Computed values

- H-terminated Si(100)-(2×1) (one H per dimer atom), recoil ejection of Si from the surface, kick along the outward normal to the Si atom, which has 4 Si-Si bonds to the surface and lies 2.61 Å below the highest atom, 1.18 nm² cell at 0 K, one trajectory after a recoil of 12.36 eV: r2SCAN molecular dynamics rise in potential energy 5.97 fs into the simulation 1.55 eV, rise in potential energy 12.64 fs into the simulation 3.77 eV, rise in potential energy 18.95 fs into the simulation 4.28 eV, rise in potential energy 27.7 fs into the simulation 4.90 eV, rise in potential energy 36.4 fs into the simulation 5.97 eV, rise in potential energy 46.03 fs into the simulation 7.03 eV
- the reaction N2H4* → 2 NH2* on Ir(111) precovered with 3.9 NH per nm², 1.03 nm² cell: r2SCAN+rVV10//rev-vdW-DF2 (remark: not checked against measurements; the layer has a lower arrangement that the search missed; the search may have missed a lower arrangement of the layer) surface reaction energy ΔE, each adsorbate in its own cell -0.97 eV
- aqueous conversion of [Sr(C3H2O4)(H2O)6] (square antiprismatic, singlet, ligand bound by 2 carboxyl O) to [Sr(C3H2O4)(H2O)7] (dodecahedral, singlet, ligand bound by 1 carboxyl O), balanced by liquid water; ligand, in any protonation state: malonate: ωB97M-V/SMD//B3LYP-D4 with 12 explicit outer waters and a learned potential's vibrations (remark: not checked against measurements; unsure by about 10 kJ/mol) ΔG⦵ at 25 °C 3.0 kJ mol⁻¹
- a-Ga₂O₃, Ga atom (with a share of the trapped electrons; neighbours O at 1.86, 1.93 and 2.11 Å; H at 2.04 Å; nearest metal Ga at 2.44 Å; 1.5 Å from the defect) at an O vacancy holding one H (charge -1; as H on metal; the missing O was bonded to 3 Ga; nearest metals Ga at 1.5 Å, Ga at 1.7 Å, Ga at 2.2 Å, Ga at 2.9 Å and Ga at 3.4 Å): HSE06 ΔSCF on r2SCAN geometries (remark: not checked against measurements; a learned potential made the glass; metals trap two of the electrons, and in HSE06 such forms are almost never as stable as charge +1; includes a lasting rearrangement of the glass; without the cell's charged background, about 0.2 eV higher per unit of positive charge) Ga 2p chemical shift in binding energy, referenced to the average of all Ga sites in the defect-free film -0.40 eV
- loss of one H atom from adsorbed Ru(C₂H₅) to the Ru(101̄5) surface, leaving Ru(CH₃CH)* and H*: rev-vdW-DF2 d_TS(C-H), breaking bond 1.62 Å, imaginary frequency of the transition state (magnitude, rigid slab) 780 1/cm, Bader charge on the adsorbate in the transition state (net) -0.23 e, change in forward activation energy on including zero-point energy -0.11 eV
- the aqueous equilibrium [As(OH)3] ⇌ [AsO(OH)2]⁻ + H⁺: ωB97M-V/SMD//B3LYP-D4 with no outer waters and a literature proton hydration energy (remark: this method missed its lab check; the method's mean absolute error on like measurements is 4.1 log units) pKa (25 °C) 13.3, standard reaction Gibbs energy at 25 °C 75.8 kJ mol⁻¹
- fully strained (unrelaxed in-plane) epitaxial Ti layer on W(100): PBEsol (remark: the same calculation in r2SCAN+rVV10 missed its lab check on wetting) energy change per atom on transferring metal from its unstrained bulk to monolayer 1 (negative when it wets) -1.62 eV, ΔE per atom for adding monolayer 2 from unstrained bulk metal -0.01 eV, ΔE per atom for adding monolayer 3 from unstrained bulk metal 0.14 eV, change in surface energy on adding the first monolayer, relative to the bulk metal -2.60 J/m², mean adatom binding energy in the first ML, gas-phase atom reference (positive = bound) 7.44 eV, energy cost per atom of placing the first monolayer in the second layer, with the substrate's top layer above it 1.52 eV
- amorphous Ga-Zn mixed oxide with a molar Ga-to-Zn ratio of 1:1, O atom (bonded to 1 Ga and 2 Zn; 3.70 Å from the defect) at an O vacancy holding one H (charge -1; as H on metal; the missing O was bonded to 2 Ga and 2 Zn; nearest metals Ga at 1.5 Å, Ga at 1.6 Å, Zn at 1.9 Å, Zn at 2.4 Å and Zn at 2.9 Å): LAK on r2SCAN geometries (remark: such values missed their lab check; a learned potential made the glass; metals trap two of the electrons, and in HSE06 such forms are almost never as stable as charge +1) ¹⁷O quadrupole coupling C_Q (eQV_zz/h) 3.40 MHz
- indium gallium zinc oxide InGaZnO₄ (space group P2/m), nearest-neighbor N_O–F_O pair, Ga and Zn ordered in rows, charge 0, C1 symmetry, atom: the defect's F, with 1 Ga and 2 Zn as neighbours: r2SCAN single-atom spring constant k_max along the stiffest direction with all other atoms clamped 12.1 eV/Å², second-largest eigenvalue of the single-atom Hessian (all other atoms frozen) 5.74 eV/Å², on-site force constant along the softest direction (all other atoms fixed) 4.40 eV/Å²
- theta-Al₂O₃ (space group C2/m), nearest-neighbor V_O–V_Al pair, charge 0, spin 1/2, on the Al site with 4 O at a mean 1.77 Å and the O site with 3 Al at a mean 1.83 Å, about Cs symmetry, nucleus: Al with 4 O at 1.75 to 1.81 Å, 3.13 Å from the atom with the most spin, mean of 2 alike: DD-PBE0 on HSE06 geometries (remark: the isotropic part lacks core polarization) ²⁷Al Fermi contact coupling A_iso -1.04 MHz, ²⁷Al dipolar hyperfine coupling b (A_∥ = a_iso + 2b) 0.59 MHz
- amorphous SiO2 with 4.1 Si-CH3 per nm², HfCl4 adsorbed, 1.45 nm² cell, gas at 10 Pa: transition-state theory on rev-vdW-DF2//r2SCAN+rVV10 (remark: not checked against measurements; one patch of a glass that a learned potential made; the slab may have a lower form) log10 θ_mol,eq (fractional, non-reactive) at 250 °C -6.4
- amorphous InGaZnO_x (In/Ga/Zn molar ratio 1/2/1), O atom (bonded to 1 In and 2 Ga; 3.18 Å from the defect) at interstitial H (charge -1; as a hydroxyl; nearest metals Zn at 2.3 Å, Zn at 2.4 Å, Ga at 2.5 Å, In at 2.7 Å and In at 3.0 Å): r2SCAN (remark: not checked against measurements; a learned potential made the glass; metals trap two of the electrons, and in HSE06 such forms are almost never as stable as charge +1; without the cell's charged background, about 0.2 eV higher per unit of positive charge; with the core hole its sign may differ) O 1s binding energy shift in the initial-state approximation, relative to the O mean in the pristine film 0.09 eV, change in the atom's initial-state O 1s binding energy on introducing the defect -0.04 eV
- gaseous ZrMeF3, name: trifluoro(methyl)zirconium: B2GP-PLYP-D3(BJ)//ωB97X-D3(BJ) (remark: not checked against measurements) vertical ionization energy 10.66 eV, ionization energy (adiabatic) 9.70 eV, adiabatic electron affinity (EA_a) 0.33 eV, VDE of the anion 1.37 eV
- bare Cu(111) versus methylated amorphous SiO2 (a model of SiOCH), with 2.8 Si-CH3 and 1.4 OH per nm², initial uptake of bis(ethylcyclopentadienyl)ruthenium after the inhibitor acetylacetone (enol) (100 Pa; a layer with a one-molecule gap in each cell wherever it stays), precursor at 10 Pa: transition-state theory on r2SCAN+rVV10 (no better than guessing on published processes) (remark: this method missed its lab check on sticking probabilities; first steps on ideal surfaces, not a film's selectivity; one patch of a glass that a learned potential made; the limits are for a further step that takes 1 s or no time; the slab may have a lower form; this approach missed its lab check on selectivity; uptake on Cu(111) may be too high; uptake on SiOCH may be too high) lower estimate of log10 of the relative uptake rate, Cu(111) vs. SiOCH, at T = 150 °C 6.1, upper limit of log10 of the uptake rate on Cu(111) over that on SiOCH at 150 °C 10.0
- amorphous InGaZnO_x (In/Ga/Zn molar ratio 3/1/1), O atom (bonded to 3 In and 1 Ga at 1.88 to 2.42 Å), pristine, quenched model 1: HSE06 on r2SCAN geometries (remark: such values missed their lab check; a learned potential made the glass) ¹⁷O quadrupole coupling C_Q (eQV_zz/h) 3.22 MHz
- Gd-doped tetragonal (P42/nmc) HfO₂ with Gd on 6.25% of cation sites and compensating vacancies on 1.56% of O sites, in-plane lattice fixed to the polar phase's (111) plane at +3% biaxial strain, most stable orientation of this phase, one Hf₃₀Gd₂O₆₃ special quasirandom structure: r2SCAN+rVV10 (remark: not checked against measurements; the tetragonal cell is distorted, and is tetragonal only on average; 4f levels left out) computed band-gap energy (counting any defect levels) 4.76 eV
- anatase TiO₂, F_O defect, charge +1, atom: O with 3 Ti at 1.82 to 2.03 Å, 3.8 Å from the defect: HSE06 ΔSCF on r2SCAN geometries (remark: such values missed their lab check) O 1s core-level shift (CLS) referenced to the ideal bulk crystal 0.41 eV
- amorphous In-Ga mixed oxide with a molar In-to-Ga ratio of 1:1, In atom (bonded to 7 O; to 6 O without the defect; 2.42 Å from the defect) at interstitial H (charge -1; as a hydroxyl; nearest metals In at 2.4 Å, Ga at 2.5 Å, In at 2.5 Å, In at 2.7 Å and Ga at 3.0 Å): LAK on r2SCAN geometries (remark: such values missed their lab check, which had only other elements; a learned potential made the glass; metals trap two of the electrons, and in HSE06 such forms are almost never as stable as charge +1; includes a lasting rearrangement of the glass) ¹¹⁵In nuclear quadrupole coupling constant (C_Q) 196 MHz
- V + Tc system (two neutral atoms in free space), ΔE = E_pair − ΣE_atom, lowest electronic state identified: scalar-relativistic MP2 (remark: not checked against measurements; less sure, as one determinant describes the pair poorly; far from CCSD(T), as second order isn't enough) interaction energy at a separation of 1.2 Å 23.91 eV, interaction energy at a separation of 1.3 Å 8.246 eV, interaction energy at a separation of 1.4 Å -0.652 eV, interaction energy at a separation of 1.5 Å -7.005 eV, interaction energy at a separation of 1.6 Å -9.960 eV
- amorphous InGaZnO_x (In/Ga/Zn molar ratio 3/2/1), In atom (neighbours O at 2.03, 2.05, 2.10 and 2.10 Å; nearest metal Zn at 3.08 Å; 2.24 Å from the defect) at an O vacancy (charge +1; the missing O was bonded to 3 In; nearest metals In at 2.1 Å, In at 2.2 Å, In at 2.3 Å, Ga at 3.0 Å and Ga at 3.4 Å): r2SCAN (remark: not checked against measurements; a learned potential made the glass; it may ionize in a larger cell; this method's Ga and In couplings were 30 to 70% too small in two measured radicals; the isotropic part lacks core polarization; this form is never the stable one in HSE06) ¹¹⁵In hyperfine tensor average (A_xx + A_yy + A_zz)/3 303 MHz, ¹¹⁵In A-tensor principal value (smallest by absolute value) 288 MHz, ¹¹⁵In HFCC (intermediate-magnitude principal component) 290 MHz, principal hyperfine parameter A_ii of ¹¹⁵In (largest in magnitude) 331 MHz
- gaseous SnH(NH2)⁺, doublet, cation of: amidohydridotin: ωB97X-D3(BJ) q_Hirshfeld(Sn) 0.91 e, Hirshfeld charge on the terminal H atom bonded to the central Sn 0.04 e, net Hirshfeld charge on the amido (NH2) group 0.05 e, spin population (Hirshfeld) of the tin atom 0.72, unpaired spin population on the terminal H of the central Sn from Hirshfeld analysis 0.20, Hirshfeld spin density on the amido ligand 0.08
- Ag (space group Fm-3m), free-standing 1.9 nm thick (111) film, 8 atomic layers, 300 K, current along [1-21]: PBEsol on rescaled r2SCAN geometries (remark: not checked against measurements) conductance per unit width in the ballistic limit 20.9 G₀/nm, ballistic conductance per unit cross-sectional area 0.866 ×10¹⁵ S/m², area-normalized ballistic conductance relative to bulk 0.978, (σ/τ)/(σ/τ)_bulk at equal constant τ 0.947
- β-Si3N4(0001) with 6.0 OH and 6.0 NH per nm², after replacing 6.0 OH per nm² by Cl, 1.50 nm² cell: rev-vdW-DF2//r2SCAN+rVV10 (remark: the starting surface has a lower form) shift of the vacuum level from the unmodified surface, relative to the potential deep in the slab -0.15 eV
- polar orthorhombic (Pca2_1) HfO₂, Y on 12.5% of cation sites, Ce on 6.25% of cation sites, compensating O vacancies on 3.12% of O sites, zero external stress, one Hf₂₆Y₄Ce₂O₆₂ SQS supercell, one domain, index 1 for the long axis and 3 for the polar axis, pointing along P relative to fluorite: LDA (remark: not checked against measurements; the polar phase is strongly distorted) piezoelectric constant e33 -0.64 C/m2, piezoelectric constant e31 -0.11 C/m2, piezoelectric constant e32 -0.81 C/m2, piezoelectric constant e15 0.30 C/m2, piezoelectric constant e24 0.53 C/m2
- HfSiO₄ (space group I4₁/amd), nearest-neighbor V_O–V_O pair, ground-state structure at each charge state q: DD-r2SCAN (remark: not checked against measurements) lowest principal value of the force dipole tensor at defect charge q = +2, Fermi level at the top of the valence band (positive when it dilates the crystal) -5.1 eV, intermediate principal value of the elastic dipole tensor (positive = expansive) for charge state +2, Fermi level at the VBM -4.6 eV, largest eigenvalue of the defect force-dipole tensor at charge +2, with the Fermi level at the valence band edge (positive when the defect expands the lattice) 8.1 eV
- fluorinated monoclinic HfO2(-111), with 18.3 F per nm², one impact of a neutral 15 eV Ar atom, incident along the normal, aimed at a point 0.1 Å from the highest atom, which is F, on a line that passes 0.08 Å from F 1.8 Å above the top and 0.69 Å from Hf at the top, slab at 0 K, depths below the host's highest atom, negative above it: r2SCAN molecular dynamics (remark: the total energy wasn't well conserved; one trajectory, not a mean) kinetic energy carried by the projectile 1.3 fs into the trajectory 15.00 eV, kinetic energy carried by the projectile 8.9 fs into the trajectory 14.86 eV, kinetic energy carried by the projectile 16.7 fs into the trajectory 13.04 eV, kinetic energy carried by the projectile 26.3 fs into the trajectory 3.86 eV, kinetic energy carried by the projectile 28.7 fs into the trajectory 2.12 eV, kinetic energy carried by the projectile 69.6 fs into the trajectory 0.55 eV
- Ge–H bond-breaking reaction of GeH₃-H with HF in water, direct mechanism with no adduct intermediate, 3 additional explicit waters, etchant concentration 1 mol/L: r2SCAN-D4/SMD//B3LYP-D4 (remark: this method missed its lab check) free energy of the pre-reaction complex with respect to the isolated reactants at 25 °C 24.7 kJ mol⁻¹, Gibbs energy of activation Δ‡G from separated reactants (germanium–fluorine bond formation, germanium–hydrogen bond cleavage and 4 hydrogen transfers, T = 25 °C) 125.4 kJ mol⁻¹, ΔG of the product complex vs. separated reactants (25 °C) 20.2 kJ mol⁻¹
- cleavage of the Mg(OH)–F bond in gas-phase MgF(OH): CCSD(T)//ωB97X-D3(BJ) (remark: not checked against measurements) BDE at 0 K 6.10 eV
- Mg in place of one Si atom 5.1 Å below the Si-terminated PtSi(011) surface, axes b < a < c: RPBE on rescaled rev-vdW-DF2 geometries (remark: the same calculation in rev-vdW-DF2 missed its lab check on pure metals) substitution energy of Mg for Si relative to bulk Mg and bulk Si -0.42 eV
- (001)-oriented silicon strained −3.0% in plane, with its 2×1 surface capped by hydrogen, neutral Sb atom on Si's site, A_cell = 2.22 nm²: rev-vdW-DF2//r2SCAN+rVV10 (remark: r2SCAN+rVV10 missed its lab check; a state is metallic, and so sensitive to the k-mesh) segregation energy from the ninth atomic layer to the sixth atomic layer (negative if favourable) 0.00 eV, segregation energy from the ninth atomic layer to the top atomic layer, with that site's H gone to the gas as ½ H2 (negative if favourable) -1.28 eV
- gas-phase dissociation AsHMe2 → AsHMe + CH3: ωB97M-V//ωB97X-D3(BJ) (remark: not checked against measurements) BDE at 0 K 2.70 eV
- clean (2 × 1) Ge(001) surface, band of the Ge-Si stretch of SiH2 bonded to Ge and Si (one mode per cell) at the reacting site after the step Si2H6(g) → Si2H5* + H* (at neighbouring atoms of two dimers in one row (bare Ge and bare Ge)), 2.6 nm² per periodic cell: rev-vdW-DF2 (remark: not checked against measurements; the product may have lower forms) I_IR per cell (E ⊥ surface) 0.1 km/mol